First-principles data

Pt-Pd-Cu compound Pt₈PdCu₂ (No. 12) by r²SCAN -> shortest distance between two atoms 2.653 Å
BaIn4Sb2 (C2/m) by GGA-PBEsol -> shortest distance between two atoms 2.834 Å
Co-Ni-Cu compound Co₄Ni₈Cu (No. 12) by r²SCAN -> shortest distance between two atoms 2.429 Å
strontium indium arsenide Sr₃In₂As₄ (No. 12) by HSE -> shortest distance between two atoms 2.584 Å
Ti3MoN2 (C2/m) by r²SCAN -> shortest distance between two atoms 2.021 Å
Ti-Ta-Mo compound Ti₂TaMo₆ (No. 12) by r²SCAN -> shortest distance between two atoms 2.673 Å
Fe-Pd-Al compound Fe₂Pd₈Al (No. 12) by r²SCAN -> shortest distance between two atoms 2.582 Å
Mg-Co-Zn compound MgCoZn₁₂ (No. 12) by r²SCAN -> shortest distance between two atoms 2.545 Å
silver manganese oxide AgMnO₂ (No. 12) by HSE (remark: not the ground state) -> shortest distance between two atoms 1.923 Å
Sc₅GeSe₅ (No. 12) by r²SCAN -> shortest distance between two atoms 2.664 Å
Ir-Ni-Zn compound Ir₂Ni₈Zn (No. 12) by r²SCAN -> shortest distance between two atoms 2.457 Å
HfWO4 (P4/nmm), (100) surface, 7.1 Å film by r²SCAN (remark: doubtful: the cells may differ in a second way, such as a distortion that only some of them made, so their differences needn't come from the stated change) -> shortest distance between two atoms 1.960 Å
ordered In₀.₅Al₀.₅S (No. 5) by GGA-PBEsol -> shortest distance between two atoms 2.258 Å
CaZnP (C2/m) by r²SCAN -> shortest distance between two atoms 2.474 Å
cobalt hafnium silicide Co₂Hf₃Si₄ (No. 12) by r²SCAN -> shortest distance between two atoms 2.231 Å
LiVSi₂O₆ clinopyroxene (No. 15) by HSE -> shortest distance between two atoms 1.597 Å
vanadium tantalum oxide VTaO₄ (No. 14) by HSE -> shortest distance between two atoms 1.964 Å
Ge2Si2C (Cm) by r²SCAN -> shortest distance between two atoms 1.898 Å
AgAl (C2/m) by r²SCAN -> shortest distance between two atoms 2.656 Å
Sc6Se5S (C2/m) by r²SCAN -> shortest distance between two atoms 2.465 Å
Zr2CoNi (P21/m) by r²SCAN -> shortest distance between two atoms 2.614 Å
Ba-Sr-Ca compound Ba₂Sr₆Ca (No. 12) by r²SCAN -> shortest distance between two atoms 4.150 Å
zirconium titanium carbide Zr₂TiC₂ (No. 12) by r²SCAN -> shortest distance between two atoms 2.098 Å
magnesium iridium oxide MgIrO₄ (No. 14) by r²SCAN -> shortest distance between two atoms 1.886 Å